{"compound": "Ge₂BiSbTe₅", "space_group": "Cm", "system": "(010) surface plane, t_film = 12.3 Å", "method": "MACE-MPA-0 (machine-learned potential)", "E_surf [J m⁻²]": 0.07}
{"compound": "Fe₂Ni", "space_group": "P3̄m1", "system": "(101̄0) surface plane, t_film = 16.8 Å", "method": "PET-OMat-S (machine-learned potential)", "E_surf [J m⁻²]": 2.25}
{"compound": "ordered Na₀.₇₅Li₀.₂₅I", "space_group": "R3̄m", "system": "(101̄0) surface plane, t_film = 5.2 Å", "method": "PET-OMat-S (machine-learned potential)", "E_surf [J m⁻²]": 0.15}
{"compound": "TaCo₂Al", "space_group": "P4/mmm", "system": "(110) surface plane, t_film = 5.9 Å", "method": "r²SCAN", "remark": "doubtful: it includes the strain energy of another functional's geometry", "E_surf [J m⁻²]": 2.49}